BaCaSn₂O₆ (space group P4/mmm, No. 123) by GGA-PBEsol => formation energy -2.2 eV/atom
TiSiC₂ (space group P3m1, No. 156) by GGA-PBEsol => formation energy -0.1 eV/atom
Pb5Ge2Si5 (space group Pmm2) by PET-MAD-S 1.6 (machine-learned potential) => formation energy 0.3 eV/atom
ZrNbCl6 (space group Fm-3m) by GGA-PBEsol => formation energy -1.4 eV/atom
WN (space group P6₃mc, No. 186) by PET-OMAD-S (machine-learned potential) => formation energy -0.4 eV/atom; vs measured: WN (δ, WC-type, P-6m2): formation enthalpy -24.5 kJ/mol (298 K)
ScGaN2 (space group Pna21) by GGA-PBEsol => formation energy -1.2 eV/atom
YCu2InO4 (space group P-3m1) by GGA-PBEsol => formation energy -1.8 eV/atom
KLiSO (space group P3m1) by GGA-PBE => formation energy -1.0 eV/atom
CrMn₂BSi (space group I4/mcm, No. 140) by GGA-PBE => formation energy -0.1 eV/atom
Al₃B₅P₈ (space group Pmm2, No. 25) by optB88-vdW (remark: doubtful: it includes the strain energy of another functional's geometry) => formation energy 0.1 eV/atom
InGaMgO₄ (space group R3m, No. 160) by SevenNet-0 (machine-learned potential) => formation energy -2.0 eV/atom
GeSnO₄ (space group P2₁, No. 4) by r²SCAN (remark: doubtful: it includes the strain energy of another functional's geometry) => formation energy -1.6 eV/atom
Mo₆AlSi (space group Pm3̄, No. 200) by DFT-LDA => formation energy -0.3 eV/atom
HfVTe₄ (space group P2/m, No. 10) by GGA-PBE (remark: doubtful: it includes the strain energy of another functional's geometry) => formation energy -0.6 eV/atom
Cd₃SeTe₂ (space group I4̄m2, No. 119) by GGA-PBEsol => formation energy -0.4 eV/atom
ZrTi (space group P3̄m1, No. 164) by GGA-PBEsol => formation energy 0.0 eV/atom
LiAlC₂O₆ (space group R3̄, No. 148) by DFT-LDA => formation energy -2.3 eV/atom
AlHf2NbO8 (space group Cmm2) by GGA-PBE (remark: doubtful: it includes the strain energy of another functional's geometry) => formation energy -3.2 eV/atom
Fe₂Co₄InSi (space group R3̄m, No. 166) by GGA-PBE => formation energy -0.2 eV/atom
PdCd2 (space group I4/mcm) by SevenNet-0 (machine-learned potential) => formation energy -0.3 eV/atom
NaAgIBr (space group R3m, No. 160) by rSCAN => formation energy -1.1 eV/atom
Bi₂RuFeO₆ (space group R3, No. 146) by GGA-PBE => formation energy -1.1 eV/atom
TiCo₂Be (space group Fm3̄m, No. 225) by PET-OMat-S (machine-learned potential) => formation energy -0.4 eV/atom
TaNiGeSi (space group Pmn2₁, No. 31) by GGA-PBEsol => formation energy -0.2 eV/atom